compound  system  method  remark  ratio of the proton's diffusivity to the deuteron's (at 100 °C)  ratio of the proton's diffusivity to the deuteron's (at 200 °C)
interstitial H in amorphous In-Zn-O with an In/Zn atomic ratio of 1/5  150-atom sample no. 6  r²SCAN + transition-state theory  a learned potential made the glass; not checked against measurements  2.7  1.8
interstitial H in amorphous In-Zn oxide (In:Zn = 1:3)  153-atom sample no. 7  r²SCAN + transition-state theory  a learned potential made the glass; not checked against measurements  1.2  1.2